{"formula": "orthorhombic GaMgO4Sc", "sg": "Imma, No. 74", "case": "Ga monovacancy", "xc": "r2SCAN with HSE06 band edges", "unpaired electrons (charge -2)": 1, "unpaired electrons (charge -3)": 0.00}